When the band of the Si-O stretch of OH bonded to Si (mixed with the bend of OH bonded to Si; motion of the slab's own bonds; the lower in wavenumber of 2 such; one mode per cell) at the reacting site before the step Ga-O-H* + HfCl4 → Ga-O-HfCl3* + HCl (earlier: GaMe3 binds at O-H and loses Me as CH4, then H2O replaces the grafted group's Me with OH, releasing CH4 (twice)) on (101)-oriented alpha-cristobalite SiO2 with 4.9 Q3 Si-OH surface sites per nm² (A_cell = 1.6 nm²) is calculated with r2SCAN+rVV10 (remark: such values missed their lab check in r2SCAN+rVV10), the harmonic wavenumber is 897 cm-1.